r2SCAN gives the 119Sn Mössbauer spectrum of La2ZnSn2 [C2/m] an average isomer shift relative to CaSnO$_3$ or SnO$_2$ of 1.89 mm/s.

r2SCAN+rVV10 predicts that BaMgSnTe$_3$ [P2$_1$/m, no. 11] has an energy spacing of the two uppermost valence bands of 0.22 eV.

r2SCAN predicts that HfNb$_8$B$_{12}$ [Immm, no. 71] has an average imaginary part of the interband relative permittivity (800–2500 nm) of 38.

r2SCAN gives Pr2Ti3O8Cl2 [Pbcn] (remark: 4f levels left out) an E$_{hull}$ of 0.0 meV atom⁻¹ and a theoretical density of 4.74 g/cm3.